Simulation summary

r2SCAN+rVV10 predicts that monoclinic C8H6CdClN3O3S [P21] has a mean Bader charge (Cd) of 1.34 e, a mean Bader charge (C) of 0.29 e, a mean Bader charge (O) of -1.41 e, a mean Bader charge (N) of -1.00 e, a mean Bader charge (H) of 0.14 e and a mean Bader charge (S) of 3.42 e.

DFT-r2SCAN gives rhombohedral Cr3Fe2Si2 [R3m] a mean Bader charge (Cr) of 0.36 e, a mean Bader charge (Fe) of -0.36 e and a mean Bader charge (Si) of -0.18 e.

DFT-r2SCAN predicts that orthorhombic Ca6In5 [Immm] has a mean Bader charge (Ca) of 1.30 e and a mean Bader charge (In) of -1.56 e.

DFT-r2SCAN predicts that rhombohedral ScHf2Co9 [R-3m] has a mean Bader charge (Sc) of 1.60 e, a mean Bader charge (Hf) of 1.47 e and a mean Bader charge (Co) of -0.50 e.

DFT-r2SCAN predicts that triclinic Fe5Co [P-1] has a mean Bader charge (Fe) of 0.04 e and a mean Bader charge (Co) of -0.20 e.

DFT-r2SCAN predicts that cubic Zr3Fe20B6 [Fm-3m] has a mean Bader charge (Zr) of 1.48 e, a mean Bader charge (Fe) of 0.07 e and a mean Bader charge (B) of -0.97 e.

DFT-r2SCAN predicts that Y3Rh9Si2Sb3 [P-62m] has a mean Bader charge (Y) of 1.75 e, a mean Bader charge (Rh) of -0.80 e, a mean Bader charge (Si) of 0.55 e and a mean Bader charge (Sb) of 0.28 e.

r2SCAN+U predicts that monoclinic SrMnO4 [P21/c] has a mean Bader charge (Sr) of 1.70 e, a mean Bader charge (Mn) of 2.03 e and a mean Bader charge (O) of -0.93 e.

DFT-r2SCAN gives triclinic Na2PdIrF8 [P-1] a mean Bader charge (Na) of 0.92 e, a mean Bader charge (Pd) of 1.16 e, a mean Bader charge (Ir) of 2.18 e and a mean Bader charge (F) of -0.65 e.

DFT-r2SCAN predicts that hexagonal Ti2Fe3Si [P63/mmc] has a mean Bader charge (Ti) of 1.32 e, a mean Bader charge (Fe) of -0.59 e and a mean Bader charge (Si) of -0.85 e.

DFT-r2SCAN predicts that orthorhombic ErCoSi [Pnma] has a mean Bader charge (Er) of 1.49 e, a mean Bader charge (Co) of -0.69 e and a mean Bader charge (Si) of -0.80 e.

r2SCAN+U predicts that CaMn3(CO3)4 [R32] has a mean Bader charge (Ca) of 1.68 e, a mean Bader charge (Mn) of 1.62 e, a mean Bader charge (C) of 2.38 e and a mean Bader charge (O) of -1.34 e.